{"compound": "CuPt2S4", "space_group": "P2/m", "system": "at 300 K", "method": "r²SCAN", "median phonon mean free path for heat conduction [nm]": 120, "v_median of heat-carrying phonons [km/s]": 2.4, "median heat-carrier lifetime [ps]": 45}
{"compound": "normal spinel magnesium gallate", "system": "at T = 600 K", "method": "r²SCAN", "median phonon mean free path for heat conduction [nm]": 56, "v_median of heat-carrying phonons [km/s]": 4.3, "median heat-carrier lifetime [ps]": 11}
{"compound": "NiInF6", "space_group": "P-1", "system": "at 300 K", "method": "r²SCAN+U", "median phonon mean free path for heat conduction [nm]": 25, "v_median of heat-carrying phonons [km/s]": 3.0, "median heat-carrier lifetime [ps]": 8.5}
{"compound": "Na2NpPuN4", "space_group": "P2/m", "system": "at 600 K", "method": "r²SCAN", "median phonon mean free path for heat conduction [nm]": 9.3, "v_median of heat-carrying phonons [km/s]": 2.9, "median heat-carrier lifetime [ps]": 3.0}
{"compound": "Ba3 Hf1 Mn2 O9", "space_group": "#194", "system": "at T = 600 K", "method": "r²SCAN+U", "median phonon mean free path for heat conduction [nm]": 32, "v_median of heat-carrying phonons [km/s]": 3.1, "median heat-carrier lifetime [ps]": 7.3}
{"compound": "chalcopyrite CuBS2", "system": "at T = 600 K", "method": "r²SCAN", "median phonon mean free path for heat conduction [nm]": 81, "v_median of heat-carrying phonons [km/s]": 3.7, "median heat-carrier lifetime [ps]": 17}
{"compound": "Ag1 In1 Mg2 S4", "space_group": "#8", "system": "at T = 300 K", "method": "r²SCAN", "median phonon mean free path for heat conduction [nm]": 7.2, "v_median of heat-carrying phonons [km/s]": 1.9, "median heat-carrier lifetime [ps]": 3.8}
{"compound": "YZnSbO", "space_group": "P4/nmm", "system": "at 300 K", "method": "r²SCAN", "median phonon mean free path for heat conduction [nm]": 6.0, "v_median of heat-carrying phonons [km/s]": 2.3, "median heat-carrier lifetime [ps]": 3.3}
{"compound": "CaFe2PN", "space_group": "Cmcm", "system": "at 600 K", "method": "r²SCAN", "median phonon mean free path for heat conduction [nm]": 24, "v_median of heat-carrying phonons [km/s]": 3.9, "median heat-carrier lifetime [ps]": 6.0}
{"compound": "Al1 In1 Mg1 Se4", "space_group": "#82", "system": "at T = 600 K", "method": "r²SCAN+rVV10", "median phonon mean free path for heat conduction [nm]": 45, "v_median of heat-carrying phonons [km/s]": 2.0, "median heat-carrier lifetime [ps]": 19}
{"compound": "Gd5 O12 Ru2", "space_group": "#12", "system": "at T = 300 K", "method": "r²SCAN", "median phonon mean free path for heat conduction [nm]": 74, "v_median of heat-carrying phonons [km/s]": 2.8, "median heat-carrier lifetime [ps]": 22}
{"compound": "As1 Cu1 O4 Tl1", "space_group": "#15", "system": "at T = 300 K", "method": "r²SCAN", "median phonon mean free path for heat conduction [nm]": 3.4, "v_median of heat-carrying phonons [km/s]": 1.4, "median heat-carrier lifetime [ps]": 4.0}
{"compound": "α-copper(II) orthovanadate", "space_group": "#2", "system": "at T = 300 K", "method": "r²SCAN", "median phonon mean free path for heat conduction [nm]": 10, "v_median of heat-carrying phonons [km/s]": 2.4, "median heat-carrier lifetime [ps]": 4.1}
{"compound": "Cs2 K2 O5 Te1", "space_group": "#136", "system": "at T = 300 K", "method": "r²SCAN", "median phonon mean free path for heat conduction [nm]": 8.7, "v_median of heat-carrying phonons [km/s]": 1.6, "median heat-carrier lifetime [ps]": 5.3}
{"compound": "V5Si3", "space_group": "I4/mcm", "system": "at 600 K", "method": "r²SCAN", "median phonon mean free path for heat conduction [nm]": 18, "v_median of heat-carrying phonons [km/s]": 4.2, "median heat-carrier lifetime [ps]": 4.2}
{"compound": "ordered Mg0.5Cd0.5S", "space_group": "#166", "system": "at T = 300 K", "method": "r²SCAN", "median phonon mean free path for heat conduction [nm]": 5.0, "v_median of heat-carrying phonons [km/s]": 2.7, "median heat-carrier lifetime [ps]": 2.7}